Simulation summary

crystal & symmetry & method & remark & ΔHf [eV/atom] \\
\hline
orthorhombic Sn2PbSiO8 & Imm2 & r2SCAN & - & -1.78 \\
tetragonal Fr2ZnF4 & I4/mmm & PET-MAD-S 1.6 (machine-learned potential) & - & -2.82 \\
Sc2SSeTe & P21/m & SCAN & doubtful: it includes the strain energy of another functional's geometry & -1.76 \\
tetragonal MgAu3 & I4/mmm & r2SCAN+SOC & - & -0.41 \\